Au5Cd (P-62m) by DFT (r2SCAN) (remark: doubtful) -> density 16.94 g/cc
B4NP2Sb (Pmm2) by DFT (PBEsol) -> volume per atom 11 Å3/atom
Ti3Re4Si (Pmmm) by DFT (r2SCAN) -> density 13.09 g/cc, mean nearest-neighbour distance 2.621 Å, lattice parameter a 3.127 Å, lattice constant b 4.302 Å, cell length c 8.643 Å, mean bond length between the Ti site and its 8 nearest neighbours 2.676 Å
ordered Sr0.5Ca0.5S2 (C2/m) by DFT (PBEsol) -> compression modulus 47 GPa